1. Ti<sub>3</sub>VSb<sub>2</sub>(PO<sub>4</sub>)<sub>6</sub> (R3): r²SCAN+U magnitude of the V spin magnetic moment with spin-orbit coupling 2.24 Bohr magnetons, total spin moment (SOC included) 1.00 μB per formula unit
2. monoclinic Na<sub>2</sub>Co<sub>2</sub>TeO<sub>6</sub>: r²SCAN+U magnitude of the Co spin magnetic moment with spin-orbit coupling 2.61 Bohr magnetons